Crystal & Symmetry & Case & Theory & Remark & Result \\
\hline
beta-SnS & Cmcm & +1.6% uniaxial strain along [010] & TASK & - & median energy of the optical transitions 3.800 eV \\
rhombohedral MgGa2GeO6 & No. 148 & - & DFT-PBEsol & - & median energy of the optical transitions 9.868 eV \\
orthorhombic Cu2AlBS4 & No. 39 & - & DFT-r2SCAN & - & median energy of the optical transitions 6.051 eV; energy relative to the I-4 order 45.04 meV/atom \\
chalcopyrite AgAlSe2 & - & +0.5% uniaxial strain along [001] & DFT-PBEsol & - & median energy of the optical transitions 4.906 eV; energy relative to the unstrained cell 0.055 meV/atom; uniaxial stress, positive in tension 0.151 GPa \\
K2MgIBr3 & Immm & at 1.5 GPa & MGGAC & - & median energy of the optical transitions 9.643 eV \\
trigonal Al3B3N3SbP2 & No. 157 & +1.5% biaxial strain in the (0001) plane, other dimensions held & DFT-r2SCAN & - & median energy of the optical transitions 5.773 eV; energy relative to the unstrained cell 6.938 meV/atom; mean in-plane stress, positive in tension 5.973 GPa \\
trigonal Ga6TeSe2S3 & No. 156 & - & r2SCAN+D3(BJ) & - & median energy of the optical transitions 5.274 eV \\
orthorhombic B4BiAsSb2 & No. 38 & -1.6% biaxial strain in the (001) plane & LAK & - & median energy of the optical transitions 5.304 eV \\
monoclinic SrAl2O4 & - & - & TPSS & - & median energy of the optical transitions 10.92 eV \\
hexagonal BaMgNH & No. 186 & - & DFT-r2SCAN & - & median energy of the optical transitions 5.227 eV \\
Rb2Na2Li2SbP & Pm & - & DFT-PBEsol & - & median energy of the optical transitions 2.765 eV \\
perovskite SrBiO3 & - & -1.5% biaxial strain in the (010) plane & DFT-r2SCAN & - & median energy of the optical transitions 4.364 eV; energy relative to the unstrained cell 4.699 meV/atom; mean in-plane stress, positive in tension -3.053 GPa \\
ZrSeTe & I212121 & +1% uniaxial strain along [010] & rMGGAC & - & median energy of the optical transitions 4.223 eV \\
orthorhombic BeMg2SeTe2 & No. 44 & - & DFT-r2SCAN & - & median energy of the optical transitions 5.807 eV \\
tetragonal MgTe & No. 136 & +0.5% uniaxial strain along [100] & HSE06+BSE & - & median energy of the optical transitions 4.386 eV \\
orthorhombic HfZr2SiO8 & No. 59 & - & DFT-PBEsol & - & median energy of the optical transitions 8.598 eV; hole mass (harmonic mean over directions) 2.223 m_e \\
orthorhombic Rb3ReO4 & No. 44 & +2.4% uniaxial strain along [001] & DFT-r2SCAN & - & median energy of the optical transitions 7.189 eV; energy relative to the unstrained cell 0.898 meV/atom; uniaxial stress, positive in tension 0.666 GPa \\
tetragonal MgC2 & No. 136 & +1.6% biaxial strain in the (001) plane, other dimensions held & DFT-PBEsol & - & median energy of the optical transitions 6.411 eV; energy relative to the unstrained cell 4.420 meV/atom; mean in-plane stress, positive in tension 3.695 GPa \\
monoclinic TiSeS4 & No. 10 & -3.6% biaxial strain in the (100) plane & DFT (LDA) & - & median energy of the optical transitions 2.012 eV \\
thortveitite-type Mg2As2O7 & No. 12 & - & HSE06+BSE & - & median energy of the optical transitions 10.19 eV \\
monoclinic BaSrSb2O6 & No. 8 & - & LAK & - & median energy of the optical transitions 6.840 eV \\
BeCu2GeS4 & I-4 & -1.5% biaxial strain in the (001) plane & LAK & - & median energy of the optical transitions 6.111 eV \\
AgGaSO & P1 & P1 order with 55% unlike pairs & evGW@r2SCAN & doubtful: a label or description may not fit the structure that was computed & median energy of the optical transitions 7.807 eV \\
Ba5Bi2OSe & P4/mmm & - & DFT-PBEsol & - & median energy of the optical transitions 2.921 eV \\
monoclinic CoCl3 & No. 12 & - & rev-vdW-DF2 & - & median energy of the optical transitions 3.130 eV \\
tetragonal InAl4As4Sb & No. 119 & - & EV93 & - & median energy of the optical transitions 4.295 eV \\
2H-WTe2 & P63/mmc & - & DFT (LDA) & - & median energy of the optical transitions 3.297 eV \\
rhombohedral CaBi2ZrO6 & No. 146 & at 8 GPa & DFT-PBEsol & - & median energy of the optical transitions 6.149 eV \\
trigonal Li3LaAs2 & No. 164 & - & DFT-PBEsol & - & median energy of the optical transitions 2.721 eV \\
IrSbTe & Pmn21 & - & LAK & - & median energy of the optical transitions 3.348 eV \\
cubic Mg2Ge & - & +2% uniaxial strain along [001] & DFT (LDA) & - & median energy of the optical transitions 2.602 eV \\
tetragonal InTe & - & - & BEEF-vdW & - & median energy of the optical transitions 2.736 eV \\